Simulation summary

An ultrathin sheet of trigonal PoSbBr (P3m1) (2 layers thick) was studied in rVV10 (remark: doubtful), where its calculated band gap equals 0.3 eV. The (110) surface of VTc (Pm-3m) (6.3 Å film) was studied in v2-sregTM, where its density of states within about 0.2 eV of the Fermi level equals 0.893 states/eV per atom. a triclinic H2PbAlO2F3(010) slab (P-1) (11.6 Å thin film) was studied in DFT (PBEsol), where its surface energy equals 0.5 J/m2. Within hybrid DFT (HSE06), a Bi atom occupying a Hg lattice site (Bi_Hg) in trigonal Mg3Cd2HgTe6 (P3m1) (1/4 substitution) is found to have a calculated widest gap near the Fermi level of 1.095 eV and a calculated gap between filled and empty levels of 0.000 eV. a cubic MnRh2Ga(110) slab (Fm-3m) (6.3 Å thin film) was studied in hybrid DFT (HSE06), where its work function equals 4.6 eV. The (11-20) surface of SrAg2SeTe (P3m1) (9.0 Å film) was studied in revTPSS, where its ionization energy equals 4.4 eV. Within DFT (PBEsol), a neutral F vacancy (next to 1 Na and 1 Nb) in Cs2NaNbOF5 (I4mm) (30-atom cell, from the pure elements) is found to have a formation energy of 6.4 eV. An ultrathin sheet of SnTeS4 was studied in DFT (PBEsol), where its calculated widest gap near the Fermi level equals 0.757 eV and its calculated gap between filled and empty levels equals 0.757 eV.